We ran HSE06 (relaxed in HSE06) on interstitial H in amorphous In-Zn-O with an In/Zn atomic ratio of 1/1 (simulation cell of 162 atoms, sample ID 7) (remark: a learned potential made the glass; not checked against measurements; the RPA puts such levels lower in energy) and found that its transition level below conduction band (+1/-1, between each charge's most stable site, counting only the hydride at -1) is -1.13 eV and its transition level below conduction band (+1/-1, between each charge's most stable site) is -0.91 eV.
We ran RPBE-D3//r2SCAN+rVV10 on AlMe3 adsorbed on amorphous HfO2 with 6.7 F per nm² (intact molecule, surface coverage 0.84 nm^-2) (remark: not checked against measurements; one small patch, and a learned potential made the glass; counts from the monomer, though the vapour can be largely dimers; the surface is metastable, as it has a lower form) and found that its adsorption energy (negative if bound) is -1.36 eV.
We ran LDA on Hf-doped wurtzite AlN with Hf on 6.25% of cation sites and charge-compensating vacancies on 2.08% of cation sites ((0001) film, 0% biaxial strain, one Al₄₄Hf₃N₄₈ SQS) (remark: not checked against measurements) and found that its static permittivity perpendicular to c (at fixed strain) is 8.60 and its static permittivity along c (at fixed strain) is 10.49.
We ran PBEsol ΔSCF on r2SCAN+rVV10 geometries on a Si atom (in C3H9Si; bonded to 3 C, and to O of the surface) of the adsorbed product of the step O-H* + SiMe3(NMe2) → O-SiMe3* + HNMe2 on hydroxylated hexagonal La₂O₃(0001) surface at a coverage of 10.0 OH nm⁻² (0.83 nm⁻² coverage) (remark: not checked against measurements; one of several forms of this termination; the surface is metastable, as it has a lower form; the product may have lower forms; a little less sure, as it converged slowly) and found that its core-level Si 2p3/2 binding-energy shift (relative to Si bonded to N and 3 C in gaseous SiMe3(NMe2)) is -1.43 eV.
We ran PBEsol on r2SCAN geometries on one impact of a neutral 25 eV He atom on adsorbate-free W(100) (incident along the normal, on a line that passes 0.77 Å from W at the top and 1.23 Å from W 1.5 Å below the top, slab at 0 K, at the moment of the greatest force on the projectile) (remark: not checked against measurements; one trajectory, not a mean) and found that its potential energy (relative to the slab at rest and the projectile far away) is 22.01 eV.
When the gas-phase dissociative electron attachment e⁻ + Hdmap → (CH3)2NCH2CHCH3⁻ + OH (parent molecule: 1-dimethylamino-2-propanol) is calculated with ωB97M-V//ωB97X-D3(BJ) (remark: not checked against measurements), the thermochemical threshold energy at 0 K is 4.05 eV.
When SiH₃SiH₂* → SiH₃* + SiH₂* on Ru(101̄5) is calculated with harmonic transition-state theory on RPBE//rev-vdW-DF2 (remark: an adsorbate has partly split; a lower path, on which other bonds change too, may exist), the log10 of the forward rate constant in s⁻¹ (200 °C) is 9.8, the log10 of the forward rate constant in s⁻¹ (300 °C) is 10.3 and the log10 of the forward rate constant in s⁻¹ (400 °C) is 10.7.
We ran HSE06 on a palladium interstitial in rocksalt MgO (μ_i = μ_i(pure element) for every species) (remark: a lower state may be missing; a hybrid suits this metal reservoir poorly; not checked against measurements) and found that its formation energy with Fermi level in mid gap is 9.21 eV, its most stable charge with Fermi level in mid gap is 0.00 e, its formation energy with Fermi level at valence band top (charge +3) is 3.92 eV, its formation energy with Fermi level at valence band top (charge +2) is 4.14 eV, its formation energy with Fermi level at valence band top (charge +1) is 6.18 eV and its formation energy with Fermi level at valence band top (charge 0) is 9.21 eV.
When the reaction CH3I* → CH3* + I* on Al-terminated γ-TiAl(110) is calculated with RPBE//rev-vdW-DF2 (remark: not checked against measurements), the reaction energy (each species adsorbed separately) is -1.08 eV.
When the gas-phase dissociative electron attachment e⁻ + HfCp2H → HfCp2 + H⁻ is calculated with PBE0-D3(BJ)//ωB97X-D3(BJ) (remark: not checked against measurements; a ground state's spin is unsure), the thermochemical threshold energy at 0 K is 2.64 eV.
We ran PBEsol on HfO₂ (polar orthorhombic Pca2₁) doped with Mg on 3.12% of the cation sublattice and charge-balanced by vacancies on 1.56% of O sites (Hf₃₁MgO₆₃ SQS (one configuration), (111) film, in-plane strain -1% biaxial, single domain, long axis labelled 1, polarization axis labelled 3 with its sense taken from the fluorite parent) (remark: not checked against measurements) and found that its elastic constant C11 is 398 GPa, its elastic constant C22 is 393 GPa, its elastic constant C33 is 388 GPa, its elastic constant C23 is 134 GPa, its elastic constant C13 is 126 GPa and its elastic constant C12 is 159 GPa.
When Pt₅InAs [P4/mmm] (crystal structure from r2SCAN) is calculated with HSE06, the product ρλ of resistivity and mean free path (constant mean free path, along a) is 55.0 ×10⁻¹⁶ Ω m², the product ρλ of resistivity and mean free path (constant mean free path, along c) is 34.8 ×10⁻¹⁶ Ω m² and the product ρλ of resistivity and mean free path (constant mean free path, from the conductivity's mean over directions) is 46.1 ×10⁻¹⁶ Ω m².
When gaseous BMe3(AsH3) (name: (arsine)trimethylboron) is calculated with ωB97X-D3(BJ), the zero-point energy is 3.737 eV.
When the reaction RuF₂(CO)₄(g) → RuF₂(CO)₃(g) + CO(g) is calculated with PBE0-D3(BJ)//ωB97X-D3(BJ) (remark: not checked against measurements), the bond dissociation energy at 0 K is 1.00 eV.
When the gas-phase dissociative electron attachment e⁻ + SeMe(SiH3) → SeMe⁻ + SiH3 is calculated with CCSD(T)//ωB97X-D3(BJ) (remark: not checked against measurements), the thermochemical threshold energy at 0 K is 1.38 eV.
When the initial uptake of bis(ethylbenzene)molybdenum after the inhibitor butanal (100 Pa; a full layer wherever it stays) on bare TiN(100) versus amorphous Al₂O₃ with 7.2 OH per nm² (under 10 Pa of precursor) is calculated with transition-state theory on r2SCAN+rVV10 (no better than guessing on published processes) (remark: this method missed its lab check on sticking probabilities; first steps on ideal surfaces, not a film's selectivity; one patch of a glass that a learned potential made; the limits are for a further step that takes 1 s or no time; the slab has a lower form; this approach missed its lab check on selectivity; uptake on Al2O3 is rough; uptake on TiN(100) is rough), the lower limit of log10 of the uptake rate on TiN(100) over that on Al2O3 (250 °C) is -35.6, the lower limit of log10 of the uptake rate on TiN(100) over that on Al2O3 (350 °C) is -29.8, the upper limit of log10 of the uptake rate on TiN(100) over that on Al2O3 (250 °C) is -32.9 and the upper limit of log10 of the uptake rate on TiN(100) over that on Al2O3 (350 °C) is -25.3.
We ran PBE0-D3(BJ)/SMD//B3LYP-D4 on the Si(OH)₃-OB(OH)₂ + HF₂⁻ reaction in water (Si–O cleavage, borosilicate glass cluster model) (3 additional explicit H₂O, etchant at 1 mol L⁻¹, associative reaction path) (remark: this method missed its lab check) and found that its Gibbs energy of the reactant complex relative to the separated reactants (25 °C) is 1.3 kJ/mol, its Gibbs energy of the first transition state relative to the separated reactants (Si-F forms, 25 °C) is 36.6 kJ/mol, its Gibbs energy of the first intermediate relative to the separated reactants (adduct, 25 °C) is 21.6 kJ/mol, its Gibbs energy of the second transition state relative to the separated reactants (H transfer, 25 °C) is 35.2 kJ/mol, its Gibbs energy of the second intermediate relative to the separated reactants (adduct, 25 °C) is 30.1 kJ/mol and its Gibbs energy of the third transition state relative to the separated reactants (Si-O breaks, 25 °C) is 39.6 kJ/mol.
We ran HISS on a Ga dangling bond (backed by three N) with Si in place of the Ga near the interface of SiO2 on the polar faces of Al0.25Ga0.75N (0.6 Å into the Al0.25Ga0.75N from interface 1, the metal face, (0001), of Al0.25Ga0.75N against SiO2) (remark: one site in one model; its depth differs with its charge; a hybrid's energy for a metal is a doubtful reference; not checked against measurements) and found that its passivation reaction energy (negative if exothermic) exchanging atoms with Si and α-Ga (Fermi level at mid-gap of Al0.25Ga0.75N) is -0.33 eV.
We ran r2SCAN on an O atom (bonded to 1 In, 1 Ga and 1 Zn; 3.01 Å from the defect) at an O vacancy holding two H (charge 0; as two H on metals; the missing O was bonded to 1 In and 2 Zn; nearest metals Zn at 2.2 Å, In at 2.2 Å, Zn at 2.4 Å, In at 2.9 Å and Zn at 3.2 Å) in a-InGaZnO (In:Ga:Zn = 2:1:3) (remark: such values missed their lab check; a learned potential made the glass) and found that its quadrupole coupling C_Q of ¹⁷O is 4.98 MHz and its field-gradient asymmetry η is 0.62.
When gaseous SeOF (name: fluorooxoselenium) is calculated with PBE0-D3(BJ)//ωB97X-D3(BJ) (remark: not checked against measurements), the vertical ionization energy is 10.15 eV, the adiabatic ionization energy is 10.00 eV, the vertical electron affinity is 1.41 eV and the anion vertical detachment energy is 1.84 eV.
When iron substituting for tin in rutile SnO₂ (charge state +1, 3 unpaired electrons) is calculated with r2SCAN, the distance from Fe to O (the 4 nearest O) is 1.89 Å, the stretching force constant between Fe and O (the 4 nearest O) is 4.3 eV/Å², the distance from Fe to O (the 5th to 6th nearest O) is 1.93 Å and the stretching force constant between Fe and O (the 5th to 6th nearest O) is 2.3 eV/Å².
We ran PBE0-D3(BJ) on r2SCAN+rVV10 geometries on the reaction Si-CH3 + HBr → Si-Br + CH4 of one molecule with one Si-CH3 bond in OSG (SiCOH) with two methyl groups per three Si atoms (modeled as Si₂₇C₁₈O₄₅H₅₄) (a single 1.85 Å bond, picked for its low TS energy, between the attacked Si (bound to 3 O, 1 C) and the leaving C (bound to 3 H, 1 Si, angles to the bond 110°, 111°, 112°)) (remark: not checked against measurements; the glass is a bond-switching model) and found that its energy of the molecule beside the bond before it reacts (relative to the free gas and the empty glass) is -0.35 eV.
We ran HSE06 ΔSCF on r2SCAN+rVV10 geometries on a C atom (in a molecule with no bond to the surface; bonded to H and 2 O) of intact adsorbed HCOOH on silanol-terminated SiO₂ (α-cristobalite, (101) face) with 4.9 single ≡Si–OH sites per nm² (0.61 nm⁻² coverage) (remark: not checked against measurements; less sure, as electrons probably drifted into a level that the hole pulls down) and found that its core-level C 1s binding-energy shift (relative to C bonded to H and 2 O in gaseous HCOOH) is -0.14 eV.
We ran PBEsol in Quantum ESPRESSO on r2SCAN+rVV10 geometries on a shorted Al₀.₆₇Sc₀.₃₃N thin-film capacitor (wurtzite structure, (0001) orientation) with ZrB₂(0001) electrodes terminated by zirconium (thickness 8 cation layers, zigzag-chain ordering of the minority cation, ZrB₂ in the AlB₂ structure strained to the film's in-plane lattice, single domain, abrupt interfaces) (remark: the same calculation in HSE06 missed its lab check; carriers spilled into the film in r2SCAN+rVV10, so barriers and fields reflect a pinned band edge, not the interface) and found that its electron barrier (interface that the polarization points away from) is -0.37 eV, its electron barrier (interface that the polarization points toward) is 0.97 eV, its hole barrier (interface that the polarization points away from) is 3.32 eV and its hole barrier (interface that the polarization points toward) is 1.98 eV.
We ran PBE0-D3(BJ)//ωB97X-D3(BJ) on the gas-phase dissociative ionization e⁻ + GaH2(NHtBu) → GaH2 + NHtBu⁺ (rearranged) + 2 e⁻ (remark: not checked against measurements) and found that its thermochemical threshold energy at 0 K is 8.53 eV.
We ran LDA on wurtzite GaN alloyed with Lu at 33.3% of the cation sites ((0001) film, -3% biaxial strain, one Ga₃₂Lu₁₆N₄₈ SQS) (remark: the same calculation in r2SCAN+rVV10 missed its lab check) and found that its optical permittivity perpendicular to c is 6.21 and its optical permittivity along c is 6.37.
We ran RPBE-D3//r2SCAN+rVV10 on HCl adsorbed on bare zinc-blende ZnS(110) (intact molecule, surface coverage 0.82 nm^-2) (remark: the same calculation in r2SCAN+rVV10 missed its lab check) and found that its adsorption energy (negative if bound) is -0.45 eV.
When SiC [P6₃mc] (4H, relaxed (pure) shear in the (101̄0)[0001] system) is calculated with RPBE, the true shear stress (at 21% shear strain) is 28.9 GPa, the true shear stress (at 24.5% shear strain) is 31.7 GPa, the true shear stress (at 28% shear strain) is 33.4 GPa and the true shear stress (at 29.8% shear strain) is 33.5 GPa.
When the reaction Si-F + H2O → Si-OH + HF of one molecule with one Si-F bond in fluorinated silicate glass (SiOF) containing 7 at.% F (Si₃₆F₈O₆₈ cell) (at one 1.58 Å bond picked as typical, with the attacked Si bonded to F at 1.58, O at 1.60, O at 1.61 and O at 1.61 Å, and the leaving F to 1 Si, at the transition state) is calculated with r2SCAN+rVV10 (remark: the glass is a bond-switching model), the Bader charge of the attacked Si is 3.27 e, the Bader charge of the leaving F is -0.80 e, the Bader charge of the molecule's O is -1.39 e and the Bader charge of the transferred H is 0.69 e.
We ran CCSD(T)//PBE0-D3(BJ) on the gas-phase reaction Rh(Me-amd)(cod) + NH3 → Rh(NH2)(cod) + HMe-amd (Me-amd: N,N'-dimethylacetamidinato, cod: 1,5-cyclooctadiene) (remark: not checked against measurements; the saddle lies below the separated products; the reactants first form a complex; the barrier from the reactants' complex may be much higher) and found that its activation enthalpy at 298 K (one step, from separated reactants) is 1.0 kJ/mol.
We ran TASK on a Ga vacancy near the interface of Al2O3 on GaN(0001) (GaN (0001) Ga-face against Al₂O₃, interface 1, 6.1 Å into GaN, site bonded to 4 N) (remark: one site in one model; a broken-symmetry spin state; the same calculation in HSE06 missed its lab check) and found that its effective correlation energy U (charge 0) is 0.90 eV.
We ran r2SCAN on r2SCAN+rVV10 geometries on the reaction Si-C + H2O → Si-OH + H-C of one molecule with one Si-C bond in a-SiCN:H with 39 at.% H (modeled as Si₃₆N₂₂C₂₈H₅₄) (one site chosen for a low-lying product: 1.89 Å bond, attacked Si with 1 H, 1 N and 2 C neighbors, leaving C with 1 H and 3 Si neighbors, angles to the bond 90°, 110° and 146°) (remark: barely checked against measurements; the glass is a bond-switching model; probably about 0.2 eV too low, to judge by coupled cluster on molecules) and found that its transition-state energy (relative to the free gas and the empty glass) is 1.51 eV and its activation barrier (from the molecule's lowest state beside the bond) is 1.78 eV.